First-principles data

With r²SCAN, we obtain for diffusion of interstitial hydrogen in hexagonal BN (1- charge state) a migration barrier within the (0 0 1) plane of 0.35 eV. With HSE06, we obtain for diffusion of interstitial ruthenium in GaN (2+ charge state) (remark: At the highest saddle the closed shell isn't the lowest electronic state; If the spin changes on the way, to 2 unpaired electrons, the barrier in r2SCAN could be as low as 2.25 eV; If the spin changes on the way, to 2 unpaired electrons, the barrier in HSE06 could be as low as 2.46 eV) a migration barrier within the (0 0 1) plane of 2.81 eV. With r²SCAN, we obtain for diffusion of interstitial lithium in GaAs (1+ charge state) a 3D migration barrier of 0.52 eV. Calculations on diffusion of interstitial molybdenum in corundum Al2O3 (3+ charge state, unpaired electrons: 3) with r²SCAN (remark: 1 of the search's elastic bands or relaxations gave no result, which could hide a lower path) yield an E_mig along [0 0 1] of 3.73 eV and an upper-bound estimate of the three-dimensional migration energy barrier of 4.14 eV. With RPA+ on HSE06's orbitals, we obtain for diffusion of interstitial silver in orthorhombic Si2N2O (1+ charge state) (remark: this method missed its lab check) a migration energy E_m parallel to [0 0 1] of 0.72 eV. With r²SCAN, we obtain for diffusion of interstitial gallium in monoclinic ZrO2 (3+ charge state) (remark: this method missed its lab check) a migration energy within the (1 0 0) plane of 2.31 eV. With r²SCAN, we obtain for diffusion of interstitial gallium in 4H-SiC (3+ charge state) (remark: this method missed its lab check) a migration energy within the (0 0 1) plane of 1.61 eV. With HSE06 on a learned potential's paths, we obtain for vacancy-mediated yttrium self-diffusion in YCrTeO6 in P-31c, No. 163 (ion charge: 3, path: the easiest) an activation energy for migration of 3.41 eV. With RPA+ on HSE06's orbitals, we obtain for diffusion of interstitial carbon in garnet Y3Al5O12 (2- charge state) (remark: this method missed its lab check) a 3D migration barrier of 1.42 eV. Calculations on Cu migration by the interstitial mechanism in LiTaO3 (rhombohedral, charge +1) with r²SCAN (remark: this method missed its lab check) yield a migration energy within the (0 0 1) plane of 0.69 eV. Calculations on vacancy-mediated zinc self-diffusion in ZnMoO4 in P2/c, No. 13 (ion charge: 2, path: the easiest) with HSE06 on a learned potential's paths yield an activation energy for migration of 1.14 eV. With r2SCAN on a learned potential's paths, we obtain for vacancy-mediated nitrogen self-diffusion in Y2Zr2N3 in C2/m, No. 12 (path: the easiest) an activation energy for migration of 2.88 eV.